Computed values

wurtzite AlN doped with 33.3% Lu on the cation sites ((0001) film, +3% biaxial strain, Al32Lu16N48 SQS cell, homogeneous polarization switching via the h-BN-like structure) was studied in r2SCAN+rVV10, where its mean anion displacement between the two polarization states, relative to the cations equals 0.898 angstrom and its anion effective charge Z_eff averaged over its displacement equals -3.11 e.